In on Hf's site in HfZrO4 in Cmmm was studied in hybrid DFT (HSE06) (remark: the host's gap may be too narrow; not checked against measurements), where its transition level above valence band (+1/-1) equals 0.55 eV and its transition level below conduction band (+1/-1) equals 4.81 eV.
gaseous CFClBr (name: bromochlorofluoromethyl radical) was studied in G0W0@ωB97X-D3(BJ)//ωB97X-D3(BJ) (remark: not checked against measurements), where its binding energy of occupied level 1 (counted from the highest, with levels of like energy grouped) equals 9.2 eV, its binding energy of occupied level 2 (counted from the highest, with levels of like energy grouped) equals 11.6 eV, its binding energy of occupied level 3 (counted from the highest, with levels of like energy grouped) equals 12.0 eV, its binding energy of occupied level 4 (counted from the highest, with levels of like energy grouped) equals 13.0 eV, its binding energy of occupied level 5 (counted from the highest, with levels of like energy grouped) equals 13.2 eV and its binding energy of occupied level 6 (counted from the highest, with levels of like energy grouped) equals 14.0 eV.
Within one-shot HSE06 on r²SCAN+rVV10 orbitals and geometries, the 6-cation-layer free-standing (001) slab of C2/m θ-Al2O3 (indexing cell 11.8 × 2.9 × 5.6 Å, surface cell 2×1, HCl coverage per face: 2 per 34 Å²) (remark: not checked against measurements; sensitive to the arrangement of H) is found to have a change in ionisation energy from the bare film (from the bulk band edge, mean of both faces) of -1.85 eV.
Within DFT (r2SCAN), a complex of a H interstitial and Y incorporated on the Hf sublattice in HfO2 in #29 (charge 0, C1 symmetry, local vibrational mode: the highest of 2, mainly a stretch of O-H) is found to have an isotope shift of the harmonic wavenumber (D in place of the defect's H) of -979.9 cm-1, a harmonic H/D wavenumber ratio (D in place of the defect's H) of 1.376 and an isotope shift of the harmonic wavenumber (¹⁸O in place of ¹⁶O at an O 0.97 Å from the defect's H) of -11.1 cm-1.
the homogeneous gas reaction in which IrH3F3 and AlH3 swap ligands to yield IrH4F2 and AlH2F was studied in transition-state theory with Eckart tunneling on CCSD(T)//ωB97X-D3(BJ) (remark: not checked against measurements; in ωB97M-V at 300 °C it's limited by collisions, so only an upper bound; a species has a lower, rearranged form; overstated, as the saddle lies below the reactants; the pair may be trapped as a complex; strong spin-orbit coupling is left out; a species is a high-lying quartet, not what would really form; its basis overbinds saddles with such heavy atoms, so the barrier is probably too low), where its log10 of the rate constant in cm³ molecule⁻¹ s⁻¹ (100 °C, high-pressure limit) equals -9.4, its log10 of the rate constant in cm³ molecule⁻¹ s⁻¹ (200 °C, high-pressure limit) equals -9.3, its log10 of the rate constant in cm³ molecule⁻¹ s⁻¹ (300 °C, high-pressure limit) equals -9.3 and its log10 of the rate constant in cm³ molecule⁻¹ s⁻¹ (400 °C, high-pressure limit) equals -9.2.
Within HISS, Ge on Ga's site next to Li on Ga's site in wurtzite GaN in P63mc (net spin 1 μB at charge 0 and 0 μB at charge -1) (remark: from an extrapolated curve; such barriers missed their lab check, and real ones can be far lower) is found to have a classical capture barrier from the configuration-coordinate curves (hole capture at charge -1) of 0.06 eV.
Within r²SCAN+rVV10//rev-vdW-DF2, the reaction Si3H8* → SiH3SiH2* + SiH3* on Si-terminated IrSi(011) (axes b < a < c) precovered with 4.4 PF3 per nm² (simulation cell of 1.57 nm² in the surface plane) (remark: the same calculation in rev-vdW-DF2 missed its lab check on clean surfaces' barriers; the surface itself rearranges; a bond is so stretched that an adsorbate may be little more than its pieces; an adsorbed state may be short-lived; further bonds break past the saddle) is found to have a reverse activation barrier from the separately adsorbed products of 2.97 eV.
The recoil ejection of O from the surface of fluorinated bixbyite In2O3(111) with 3.4 bridging F per nm² (outward normal impulse on the oxygen atom, bound to the surface via 3 indium neighbors and recessed 0.63 Å from the highest atom, recoil energy 6.958 eV, one trajectory in a 1.78 nm² cell at 0 K) was studied in r²SCAN molecular dynamics, where its rise of the O (at 5.99 fs) equals 0.54 Å, its rise of the O (at 12.8 fs) equals 1.07 Å, its rise of the O (at 20.12 fs) equals 1.50 Å, its rise of the O (at 31.84 fs) equals 2.02 Å, its rise of the O (at 46.86 fs) equals 2.53 Å and its rise of the O (at 67.73 fs) equals 3.06 Å.
Within HSE06 on r²SCAN+rVV10 geometries, Os-doped 2H-WSe2 (P63/mmc) with 4.17% of W sites substituted (6.7×10²⁰ cm⁻³) (bulk, neutral dopants in a periodic supercell, pristine r2SCAN+rVV10 lattice constants, C2v site symmetry, SOC neglected) (remark: not checked against measurements) is found to have a shift of the valence band edge on doping (aligned at the host's cores) of -0.105 eV, a spectral weight kept by the valence band edge of 82 %, a share of the valence band edge on Os of 3.7 %, a shift of the conduction band edge on doping (aligned at the host's cores) of -0.057 eV, a spectral weight kept by the conduction band edge of 85 % and a share of the conduction band edge on Os of 7.3 %.
Within rev-vdW-DF2, an ordered monolayer of the phosphonic acid C18H39O3P (R-PO(OH)2 → RPO3H* + ½ H2, R = octadecyl) on uncoated TiN(100) substrate (molecular coverage 3.74 nm⁻², 1 per periodic cell) (remark: this kind of calculation missed its lab check) is found to have a monolayer thickness (from the uncoated surface's top atom to the molecules', not counting H) of 18.4 Å.
TiSi(110) in #62 (FeB-type structure, axes b < c < a, 15.9 Å slab, relaxed in the 1×1 cell, cut between atomic planes 0.47 Å apart, with Ti outermost on both sides, for the outermost Ti atom) was studied in DFT (r2SCAN), where its outward displacement from the bulk site equals -0.28 Å, its lateral displacement from the bulk site equals 0.14 Å, its Bader charge equals 1.16 e and its shortest Ti-Si distance equals 2.467 Å.
Within hybrid DFT (HSE06), Ag on Zn's site in zinc-blende ZnSe in F-43m (in its lowest form at each charge) (remark: not checked against measurements) is found to have a relaxation volume (charge 0) of 6.6 Å³, a slope of the formation energy with tensile biaxial strain in the (001) plane (charge 0, minimum over orientations) of -71 meV/%, a slope of the formation energy with tensile biaxial strain in the (001) plane (charge 0, maximum over orientations) of 3 meV/%, a slope of the formation energy with tensile strain under uniaxial stress along [110] (charge 0, minimum over orientations) of -36 meV/% and a slope of the formation energy with tensile strain under uniaxial stress along [110] (charge 0, maximum over orientations) of 2 meV/%.
Within r²SCAN+rVV10, europium-doped ZrO2 in the polar Pca2_1 phase, Eu on 6.25% of cation sites with compensating V_O on 1.56% of O sites (stress-free, one Zr30Eu2O63 SQS, homogeneous ferroelectric reversal, oxygen shifting across the cation planes via the Pbcm phase) (remark: this method missed its lab check; real films switch at far lower fields) is found to have an intrinsic coercive field from the path's steepest slope (forward) of 15.2 MV/cm and an intrinsic coercive field from the path's steepest slope (backward) of 13.6 MV/cm.
Within PBEsol on HSE06 geometries, In on Ga's site next to Mg on Ga's site in beta-Ga2O3 in C2/m (charge +1, spin 1, on the Ga site with 6 O at a mean 2.00 Å and the Ga site with 6 O at a mean 2.00 Å, about C1 symmetry, nucleus: Ga with 6 O at 1.93 to 2.10 Å, 4.93 Å from the atom with the most spin) is found to have a quadrupole coupling eQVzz/h of ⁶⁹Ga of 14.1 MHz and a net spin on the atom (in its Voronoi cell) of -0.005 electrons.
Within ωB97M-V on a saddle from the learned potential OrbMol-v2, the homogeneous gas reaction in which SiCl(CH2CH3)(CH3)2 and Zn(C2H5)2 swap ligands to yield SiCl(CH2CH3)2(CH3) and Zn(C2H5)(CH3) (remark: not checked against measurements; DFT didn't confirm this saddle) is found to have a transition-state electronic energy relative to the separated reactants (singlet path) of 163.8 kJ/mol.
Within HSE06 on r²SCAN geometries, an In atom (bonded to 4 O and 1 H; to 6 O without the defect; 1.85 Å from the defect) at an O vacancy holding one H (charge -1; as H on metal; the missing O was bonded to 3 In and 1 Zn; nearest metals Zn at 1.7 Å, In at 1.9 Å, In at 2.0 Å, In at 2.4 Å and Ga at 3.7 Å) in amorphous InGaZnO_x (In/Ga/Zn molar ratio 2/1/1) (remark: such values missed their lab check, which had only other elements; a learned potential made the glass; it may ionize in a larger cell; metals trap two of the electrons, and in HSE06 such forms are almost never as stable as charge +1) is found to have a quadrupole coupling C_Q of ¹¹⁵In of -108 MHz.